{"compound": "Al8Cu", "space_group": "I4/mmm, No. 139", "method": "PET-OMat-S (machine-learned potential)", "volume [Å³/atom]": 16}